Simulation summary

Calculations on isopropoxodimethylaluminium adsorbed on a full inhibitor layer of acetic acid (bound by AcOH → C2H3O2* + ½ H2; 6.7 per nm²) on bare Cu(111) (1.48 nm² cell, gas at 10 Pa) with transition-state theory on rev-vdW-DF2//r2SCAN+rVV10 (remark: not checked against measurements; the inhibitors move aside, over an unknown barrier; with estimated vibrations) yield a log10 of the equilibrium fractional coverage by the intact molecule, ignoring reactions (250 °C) of -10.5.